Calculated properties

At the DFT-HSE06 level, AgSbHF₅ in I4mm (remark: doubtful: it includes the strain energy of another functional's geometry) shows a ΔE_mix vs. Fm3̄m AgSbF₆ and Fm3̄m AgSbH₆ of -33.38 meV/atom.
According to r2SCAN50, a neutral Hg vacancy (site 2 of 2) in Hg3ZrSe2Cl6 in P21/c (24-atom cell) has a calculated maximum gap around the Fermi energy of 4.939 eV, a calculated HOMO-LUMO gap of 4.939 eV, a total spin magnetic moment of the cell of 2 μB and a maximum local spin moment of 0.649 μB.
At the DFT-PBEsol level, the MnRuIrGe(1 1 0) surface in F4̄3m (8.5 Å film) shows a work function Φ of 4.84 eV.
At the PET-OMat-S+D3(BJ) (machine-learned potential) level, Rb₃NaAu₂BiSb in Pm shows a ΔE_mix vs. Pm Rb₃NaAu₂Sb₂ and Pm Rb₃NaAu₂Bi₂ of 3.190 meV/atom.
At the DFT-HSE06 level, the CsK₂At₃(101̄0) surface in P3̄m1 (18.1 Å film) shows a calculated E_g (direct) of 3.011 eV.
At the DFT-HSE06 level, a neutral hydrogen interstitial defect in Sr₂Ga₃ in Cmcm (50-atom cell, Sr-rich) (remark: doubtful: it includes the strain energy of another functional's geometry) shows a defect formation energy of -0.16 eV.
According to DFT-PBEsol, PtPd₆Ag₂ in C2/m has a θ_D from the mean sound velocity of 285.8 K.
At the HISS level, the (10-10) surface of GaF3 in R-3c (5.8 Å film) shows a calculated energy gap of 7.85 eV. In the lab, bulk GaF3 (R-3c) shows a band gap of 9.8 eV.
According to DFT-PBEsol, Zr₈Si in I4/mmm has a lowest optical phonon frequency at Γ (imaginary shown as negative) of 78.26 1/cm.
According to mBEEF, CaAg2Ge2 in I4/mmm has a DOS within ~0.4 eV of E_F of 0.316 states/eV per atom.
According to HSE06+D3, a sheet of InBiS in C2/m (3 layers) has an ionization potential (IP) of 5.07 eV.
At the DFT-HSE06 level, the Hf₂NiZnN(1 0 0) surface in P4/nmm (13.6 Å film) shows a DOS within ~0.2 eV of E_F of 0.354 states/eV per atom.